Simulation summary

In$_{3}$GaSb$_{4}$ (110) surface (P-43m)
functional: r²SCAN+rVV10
electron work function: 4.0 eV